First-principles data

compound, case, theory, remark, result
"SiO2(101) (α-cristobalite, 4.9 F/nm²)", "etch step (*O)2SiF2 + ClF3(g) → (*O)SiF3 + *OClF2 (ClF3 breaking the Si-O back bond; once the site has reacted with 1 HF), 1.63 nm² supercell", RPBE//r2SCAN+rVV10, r2SCAN+rVV10 missed its lab check on barriers; a lower path may exist, activation barrier (from the adsorbed state) 1.30 eV; transition-state energy (relative to the separated reactants) 1.41 eV; overall barrier (largest rise from any state to a later one) 1.41 eV
β-Si3N4(0001) surface with 6.0 F atoms and 6.0 NH groups per nm², "etch step (*N)2(*NH)SiF + HF(g) + HF(g) → (*N)2SiF2···*NH2 + HF(g) (HF adding across the Si-N back bond (to *NH), with a second HF as the proton's relay), 1.50 nm² supercell", HSE06-D3(BJ)//r2SCAN+rVV10 with a CCSD(T) cluster correction, r2SCAN+rVV10 missed its lab check on barriers; a lower path may exist, activation barrier (from the adsorbed state) 1.29 eV; transition-state energy (relative to the separated reactants) 0.68 eV; reverse barrier (from the adsorbed products) 0.63 eV
clean Si(001)-(2×1) with a subsurface P atom under the reaction site, "reaction SiH4(g) → SiH3* + H* (dissociative adsorption) at the two atoms of one dimer (bare Si and bare Si), surface cell area 2.36 nm²", rev-vdW-DF2//r2SCAN+rVV10, r2SCAN+rVV10 missed its lab check on barriers, activation barrier (from the adsorbed state) 0.32 eV; transition-state energy (relative to the separated reactants) 0.03 eV; reverse barrier 2.07 eV; overall barrier (largest rise from any state to a later one) 0.32 eV
"H-terminated Si(100)-(2×1), one H per dimer atom", "etch step (*Si)2(*SiH)SiH + HF(g) → (*Si)2SiHF + *SiH2 (HF breaking the Si-Si dimer bond), surface unit cell of 1.18 nm²", r2SCAN+rVV10, this method missed its lab check on barriers, activation barrier (from the adsorbed state) 1.55 eV; transition-state energy (relative to the separated reactants) 1.32 eV; reverse barrier 2.58 eV; overall barrier (largest rise from any state to a later one) 1.55 eV